First-principles data

Formula, Space group, Case, Functional, Remark, Result
"a single Rh adatom on bare Ge(100), with buckled dimers (p(2×2))", -, including any reaction with the surface, r²SCAN+rVV10, "this method missed its lab check; an atom lies within the surface; it reacts with the surface, and a lower structure may well be missing", binding energy against the free atom (positive if bound) 4.75 eV
reaction Sc(Cp)* → Sc(cyclo[CCHCHCHCH])* + H* on Al/Sc-terminated Al3Sc(111) precovered with 13.8 Al per nm², -, surface cell area 1.16 nm², harmonic transition-state theory on rev-vdW-DF2, this method missed its lab check on clean surfaces' barriers; the surface itself rearranges, "log10 of the backward rate constant in s⁻¹ (300 °C, per site at unit coverages) 2.9"
Si, -, "Zn_Si defect, net spin moment: 1 μB for charge -1, 0 μB for charge -2", DFT (r2SCAN), this level is far from its measurements; such values missed their lab check, "relaxation energy (charge -1, from the geometry of charge -2) 0.04 eV; Huang Rhys factor (charge -1, from the geometry of charge -2) 2.0; effective phonon energy (charge -1, along the -1/-2 configuration coordinate) 21 meV; relaxation energy (charge -2, from the geometry of charge -1) 0.07 eV; Huang Rhys factor (charge -2, from the geometry of charge -1) 2.6; effective phonon energy (charge -2, along the -1/-2 configuration coordinate) 25 meV"
[In(C3H4N2)(OH)(H2O)4]2+ cation in aqueous media, -, "octahedral, singlet, ligand bound by 1 ring N, protonated at ring N; ligand, in any protonation state: imidazole", B3LYP-D4/C-PCM with 12 explicit outer waters, -, mean bond length from In to the ligand's ring N 2.199 Å; mean bond length from In to hydroxide 2.113 Å; mean bond length from In to water 2.248 Å; number of hydrogen bonds donated to the outer waters 9; number of hydrogen bonds accepted from the outer waters 3
adsorbed Ir monomer on Co(0001) stretched biaxially by 3%, -, -, transition-state theory on RPBE, "not checked against measurements; only a scale, as the barrier is under 3 kT", rate per path of hopping in the easiest direction (400 °C) 1.4e+11 s⁻¹
"(Mg, Zr)-codoped w-AlN with Mg on 25% and Zr on 25% of cation sites", -, "cell and ions relaxed to zero stress, single Al24Mg12Zr12N48 SQS cell", DFT (PBEsol), the same calculation in r2SCAN+rVV10 missed its lab check, optical permittivity perpendicular to c 5.72; optical permittivity along c 6.07
(010)-oriented monoclinic HfO2 between (110)-oriented tungsten electrodes with an additional 5.6 oxygen atoms per square nanometre, -, added O atom (bonded to 5 W at 1.96 to 2.32 Å; 3.5 Å into the electrode from the electrode's outer plane) at interstitial O (3.5 Å into the electrode from the electrode's outer plane) in a stack, LAK ΔSCF on r²SCAN geometries, atoms' shifts narrowly missed their lab check; one small model of the interface, "core-level O 1s binding energy (from the Fermi level, calibrated to one measured line) 532.03 eV"
Cl substituting for Si at the coincidence interface of B20 CoSi(001) with bcc Ta(110), -, "one solute atom per 1.15 nm², matched at 6:15 surface cells, rotated by 1°, Ta strained by 2.7% and -3.2%", DFT (PBEsol), "not checked against measurements; an idealized interface, with no sites tried inside the Ta; the interface was relaxed in a higher electronic state", segregation energy from a substitutional site in bulk CoSi (negative if bound) (most stable site) -2.24 eV
wurtzite Al0.83Sc0.17N with Ga on 16.7% of the cation sites, -, "stress-free, one quasi-random Al32Sc8Ga8N48 cell, single domain", r²SCAN+rVV10, not checked against measurements, elastic constant C11 345 GPa; elastic constant C12 145 GPa; elastic constant C13 123 GPa; elastic constant C33 298 GPa; elastic constant C44 104 GPa
Al(CH3)3Br on Mo(110), -, -, rev-vdW-DF2, "this method missed its lab check; an adsorbate has partly split; a pose with a barely broken bond is lower; some starts fell apart, so it may be short-lived", "formation energy (against Al(s), HBr(g), CH4(g) and H2(g)) -0.98 eV"
Pd3As, I-4, r2SCAN-relaxed structure, hybrid DFT (HSE06), -, "product ρλ of resistivity and mean free path (constant mean free path, along a) 31.4 ×10⁻¹⁶ Ω m²; product ρλ of resistivity and mean free path (constant mean free path, along c) 16.2 ×10⁻¹⁶ Ω m²; product ρλ of resistivity and mean free path (constant mean free path, from the conductivity's mean over directions) 23.9 ×10⁻¹⁶ Ω m²"
gas-phase reaction Si(NMe2)3(OMe) → Si(NMe2)2(OMe) + NMe2, -, -, ωB97M-V//PBE0-D3(BJ), not checked against measurements, bond dissociation enthalpy at 298 K 428.2 kJ/mol; Gibbs energy of reaction at 298 K and 1 bar 366 kJ/mol; Gibbs energy of reaction at 500 K and 1 bar 323 kJ/mol; Gibbs energy of reaction at 700 K and 1 bar 282 kJ/mol
a-SiO2 (4.1 OH/nm²), -, "reaction Ru(chd)(CO)3 → Ru(chd)(CO)2* + CO (Ru(chd)(CO)3 = tricarbonyl(1,3-cyclohexadiene)ruthenium) at a full inhibitor layer of (dimethylamino)trimethylsilane (bound by SiMe3(NMe2) + H* → SiC3H9* + C2H7N; 2.8 per nm²), less one molecule per cell,, 1.45 nm² supercell, gas pressure 10 Pa", transition-state theory on rev-vdW-DF2//r²SCAN+rVV10, "not checked against measurements; a product has no bond to the surface, and might desorb; one patch of a glass that a learned potential made; the slab has a lower form; with estimated vibrations", "log10 of the net rate per site in s⁻¹, ignoring competing reactions (150 °C) -14.6; log10 of the net rate per site in s⁻¹, ignoring competing reactions (250 °C) -11.9; log10 of the net rate per site in s⁻¹, ignoring competing reactions (350 °C) -10.1"
InGaZnO4, P2/m, "interstitial O, Ga and Zn ordered in rows, charge -1, spin 1/2, about Cs symmetry, nucleus: Zn with 5 O at 1.96 to 2.15 Å, 1.96 Å from the atom with the most spin, mean of 2 alike", hybrid DFT (HSE06), this charge is never the stable one; the state is in doubt, quadrupole coupling eQVzz/h of ⁶⁷Zn -17.4 MHz; field-gradient asymmetry η 0.63; net spin on the atom (in its Voronoi cell) -0.007 electrons; net s spin on the atom (in its PAW sphere) -0.005 electrons; net p spin on the atom (in its PAW sphere) -0.006 electrons; net d spin on the atom (in its PAW sphere) 0.004 electrons
the 180° domain wall on (100) in polar orthorhombic (Pca21) HfO2, -, "with the tetragonal pattern kept and the polar layers in register, strained across the polar axis by +3% along a and 0% along b", DFT (r2SCAN), not checked against measurements, wall energy 228.2 mJ/m²; barrier for the whole wall to move one step (with oxygen staying in its cation tetrahedron) 119.5 mJ/m²; change in polarization across the wall (with oxygen staying in its cation tetrahedron) 87.3 μC/cm²
amorphous indium gallium zinc oxide with an atomic ratio of In:Ga:Zn = 5:1:3, -, "O atom (bonded to 3 In; 3.99 Å from the defect) at an O vacancy holding two H (charge +2; as one H on metal and a hydroxyl; the missing O was bonded to 3 In and 1 Zn; nearest metals In at 2.0 Å, In at 2.5 Å, In at 2.6 Å, Zn at 2.6 Å and In at 3.6 Å)", DFT (r2SCAN), "not checked against measurements; a learned potential made the glass; without the cell's charged background, about 0.2 eV higher per unit of positive charge; with the core hole its sign may differ", initial-state O 1s binding-energy shift (relative to its element's mean in the defect-free film) -0.49 eV; initial-state O 1s binding-energy shift (relative to the same atom without the defect) 0.06 eV
solid Ni(C4H11NO)(acac)2 (C4H11NO has SMILES CN(C)CCO), -, "molecular crystal, space group P-1, 2 formula units per primitive cell", PBE0-D4//rev-vdW-DF2, "the same calculation in rev-vdW-DF2 missed its lab check on differences between like compounds; melting and decomposition are ignored; this method overstates metal-organics' vapor pressures, on average over tenfold", log10 of the vapor pressure in Pa (25 °C) -4.3; log10 of the vapor pressure in Pa (125 °C) 1.6; log10 of the vapor pressure in Pa (175 °C) 3.6; log10 of the vapor pressure in Pa (225 °C) 5.1; sublimation temperature at a vapor pressure of 1 Torr 410 K
(110) surface of tungsten carrying 0.9 Br per nm² on the terrace, -, "etch step *W + *Br → WBr(g) (the W is an adatom, and takes Br from the terrace), 1.13 nm² surface cell", transition-state theory on rev-vdW-DF2//r²SCAN+rVV10, not checked against measurements; a higher saddle may lie on the way; the products lie above the transition state, log10 of the rate constant of crossing the barrier in s⁻¹ (25 °C) 5.3; log10 of the rate constant of crossing the barrier in s⁻¹ (250 °C) 8.5; log10 of the rate constant of crossing the barrier in s⁻¹ (600 °C) 10.2
the aqueous cleavage of the Si-O bond of Si(OH)3-OSi(OH)3 (a cluster model of SiO2) by HCl, -, "3 further explicit waters, etchant at 1 mol/L, its parts already together, an alternative to the lowest path found, direct path with no adduct", PBE0-D3(BJ)/SMD//B3LYP-D4, this method missed its lab check, Gibbs energy barrier at 25 °C (largest rise from the reactants or any minimum reached first) 94.2 kJ/mol
gas-phase dissociative electron attachment e⁻ + AlCl2(dmp) → AlCl(dmp)⁻ + Cl, -, dmp: 3-dimethylaminopropyl, B2GP-PLYP-D3(BJ)//ωB97X-D3(BJ), not checked against measurements, thermochemical threshold energy at 0 K 4.76 eV
"the aqueous conversion of [Cu(OH)(H2O)5]²⁺ (octahedral, triplet) to [Cu(OH)(H2O)5]²⁺ (octahedral, singlet)", -, -, r²SCAN-D4/SMD//B3LYP-D4 with no outer waters, "not checked against measurements; a ligand is largely a radical, so the oxidation state is only formal", standard Gibbs energy change at 25 °C -10.6 kJ/mol
gaseous TaCl4(OSiH3), -, name: tetrachloro(siloxo)tantalum, B2GP-PLYP-D3(BJ)//ωB97X-D3(BJ), not checked against measurements, vertical ionization energy 10.93 eV; adiabatic ionization energy 9.80 eV; vertical electron affinity 1.84 eV; adiabatic electron affinity 2.17 eV; anion vertical detachment energy 2.53 eV
gas-phase dissociative electron attachment e⁻ + CuF(vtms) → Cu(vtms) + F⁻, -, vtms: vinyltrimethylsilane, ωB97M-V//ωB97X-D3(BJ), not checked against measurements, thermochemical threshold energy at 0 K 2.40 eV
gaseous Se(SiMe3)Cl, -, -, PBE0-D3(BJ), -, dipole moment 2.97 D; HOMO energy -6.57 eV; computed HOMO-LUMO gap 4.51 eV; zero-point energy 296.9 kJ/mol; standard entropy at 298 K 425 J/(mol K); harmonic wavenumber of the strongest infrared band 862 cm-1
an O vacancy near the interface of amorphous SiO2 on amorphous InGaZnO4 (model 2), -, "5.4 Å into the amorphous SiO2 from interface 1, total charge 0, reaction: Si-Si + a free H atom → Si• + H-Si, or a bridge of H", LC-ωPBE, one path at one site in one model; a doubtful saddle; no saddle lies above both ends; not checked against measurements, energy of the transition state relative to the neutral site alone and a free H atom 0.20 eV
"(111)-oriented CoSi2 with a bare surface ending in the atomic planes Si, Co, Si", -, "C atom (bonded to 2 O and C, and to Si of the surface) of intact adsorbed CF3COOH, surface concentration Γ = 0.91 nm⁻²", PBEsol ΔSCF on r²SCAN+rVV10 geometries, "not checked against measurements; at best metastable, as a reacted form is lower", "core-level C 1s binding-energy shift (relative to C bonded to 2 O and C in gaseous CF3COOH, after adding the adsorbate-free surface's work function) -3.79 eV"
monoclinic HfO2(010) between Mo(110) electrodes, -, model's only Mo atom bonded to 13 Mo in the electrode in a stack, PBEsol on r²SCAN geometries, atoms' shifts narrowly missed their lab check; one small model of the interface, initial-state Mo 3d binding-energy shift (relative to the mean line inside the electrode) -0.07 eV
AlMe3 adsorbed on bare β-Si3N4(0001), -, "coverage 0.67 per nm², intact", r²SCAN+rVV10, "not checked against measurements; counts from the monomer, though the vapour can be largely dimers; the surface is metastable, as it has a lower form; at best metastable, as a reacted form is lower in r2SCAN+rVV10", adsorption energy (negative if bound) -2.98 eV
CH2C surface species on a Mo5Si3(110) slab with silicon termination, -, -, r²SCAN+rVV10//rev-vdW-DF2, the same calculation in rev-vdW-DF2 missed its lab check, formation energy (against CH4(g) and H2(g)) 2.13 eV
aqueous oxidation of the Si-Si bond of Si(SiH3)(PH2)(OH)-SiH3 (a cluster model of silicon with phosphorus) by H2O2, -, "1 M etchant, +3 explicit H2O, multi-step oxidation", LC-ωPBE-D3(BJ)/SMD//B3LYP-D4, this method missed its lab check; the change with temperature is unreliable, "log10 of the Eyring rate per bond in s⁻¹ (80 °C, 1 mol/L of etchant) -5.5"
"(Mg, Hf)-codoped w-Al0.67Sc0.33N with Mg on 2.08% and Hf on 2.08% of cation sites", -, "cell and ions relaxed to zero stress, single Al30Sc16HfMgN48 SQS cell", DFT (PBEsol), not checked against measurements, lattice constant a 3.287 Å; lattice constant c 4.968 Å
gaseous WCl5(PH3), -, -, ωB97M-V//PBE0-D3(BJ), -, ground-state spin multiplicity 2